SrCO3 (R32) by r²SCAN => energy of formation -2.40 eV per atom [lab value: SrCO3 (Pnma): formation enthalpy -1218.4 kJ/mol (298 K)]
Li2CuN (lithium copper nitride) (P-3m1, no. 164) by r²SCAN+rVV10 => energy of formation -0.35 eV per atom
LiSrZr2F11 (lithium strontium zirconium fluoride) (Cm, no. 8) by r²SCAN => energy of formation -3.96 eV per atom
Ca-Zn compound CaZn (Pnma, no. 62) by r²SCAN+rVV10 => energy of formation -0.24 eV per atom
Fe-Ru-Ir compound FeRuIr (P2/m, no. 10) by r²SCAN => energy of formation -0.07 eV per atom
Nb-Fe-Al compound NbFe4Al5 (Amm2, no. 38) by PBEsol => energy of formation -0.32 eV per atom
KGaSn2S6 (potassium gallium tin sulfide) (P1, no. 1) by r²SCAN => energy of formation -0.77 eV per atom
BeBaSi2Te6 (P1, no. 1) by HSEsol => energy of formation -0.46 eV per atom
BaFe2S3 (barium iron sulfide) (Amm2, no. 38) by r²SCAN => energy of formation -1.24 eV per atom
NiTi3N4 (nickel titanium nitride) (P21/m, no. 11) by r²SCAN => energy of formation -1.40 eV per atom
Ag2CdI4 (I-4) by PBE => energy of formation -0.42 eV per atom
Na2BiRuO6 (sodium bismuth ruthenium oxide) (R-3, no. 148) by r²SCAN => energy of formation -1.30 eV per atom
CoGeTe (Pbca, no. 61) by r²SCAN+rVV10 => energy of formation -0.15 eV per atom
CaNiSe2O6 (C2/c, no. 15) by r²SCAN+U => energy of formation -1.56 eV per atom
cubic double perovskite TaAlSr2O6 by HSE06 => energy of formation -3.17 eV per atom
La2Co3Si (R-3m) by r²SCAN => energy of formation -0.12 eV per atom
Li2UO4 (lithium uranium oxide) (Pbam, no. 55) by r²SCAN => energy of formation -2.90 eV per atom [lab value: Li2UO4 (Pnma): formation enthalpy -1967.4 kJ/mol, or -2.913 eV/atom (298.15 K, solution calorimetry)]
CsFeCl4 (Ama2) by r²SCAN+U+rVV10 => energy of formation -1.54 eV per atom
Sc2MgMn3P3 (scandium magnesium manganese phosphide) (Amm2, no. 38) by r²SCAN => energy of formation -0.91 eV per atom
ZrNi4P2 (zirconium nickel phosphide) (P42/mnm, no. 136) by r²SCAN+rVV10 => energy of formation -0.86 eV per atom
MgBF4Br (P42/mmc, no. 131) by r²SCAN => energy of formation -2.93 eV per atom
LuOBr (R-3m, no. 166) by HSE06+D3 => energy of formation -3.09 eV per atom
ScPt2Si (scandium platinum silicide) (P63/mmc, no. 194) by r²SCAN => energy of formation -1.16 eV per atom
LiCrV6O8 (lithium chromium vanadium oxide) (P2/m, no. 10) by r²SCAN+U => energy of formation -2.16 eV per atom